| Compound | Space group | Case | Method | Result |
|---|---|---|---|---|
| boron phosphide (BP) | No. 160 | hydrogen interstitial defect | the study of a defect (r²SCAN, against HSE06's band edges) | E_f(defect) at EF = (EV + EC)/2 for the most favorable chemical potentials 3.40 eV |
| Zn5In4Ga4S17 | I-4 | Sb on S's site | the study of a defect (r²SCAN+rVV10, against HSE06's band edges) | E_f(defect) at EF = (EV + EC)/2 for the most favorable chemical potentials 1.30 eV |
| beryllium silicon nitride (BeSiN2) | No. 29 | fluorine interstitial defect | the study of a defect (r²SCAN, against HSE06's band edges) | E_f(defect) at EF = (EV + EC)/2 for the most favorable chemical potentials 6.34 eV; F_i formation energy (EF at midgap, elemental F reference) 2.04 eV |
| LaCu3S3 | R-3 | interstitial H | the study of a defect (r²SCAN, against HSE06's band edges) | E_f(defect) at EF = (EV + EC)/2 for the most favorable chemical potentials 1.86 eV |
| In2HfI6 | No. 14 | tellurium replacing iodine | the study of a defect (r²SCAN+rVV10, against HSE06's band edges, with one trapped carrier's self-interaction removed) | E_f(defect) at EF = (EV + EC)/2 for the most favorable chemical potentials 0.63 eV |
| tetraarsenic tetrasulfide (As4S4) | No. 15 | phosphorus replacing sulfur | the study of a defect (r²SCAN+rVV10, against HSE06's band edges) | E_f(defect) at EF = (EV + EC)/2 for the most favorable chemical potentials 1.07 eV |
| KVO3 | Pbcm | interstitial H | the study of a defect (r²SCAN, against HSE06's band edges) | E_f(defect) at EF = (EV + EC)/2 for the most favorable chemical potentials 0.10 eV |
| Be2Si2BAs5 | No. 122 | hydrogen interstitial defect | the study of a defect (r²SCAN+rVV10, against HSE06's band edges) | E_f(defect) at EF = (EV + EC)/2 for the most favorable chemical potentials 1.66 eV |